Computed values

1. IrTaSi [Pnma], Zr_Ta, 1 in every 8 substituted: r2SCAN+SOC (remark: doubtful: it includes the strain energy of another functional's geometry) substitutional energy -0.94 eV